Simulation summary

Compound  Symmetry  Theory  Atomic volume [Å³ per atom]
TaNBr  Cmmm  DFT-PBE  17.5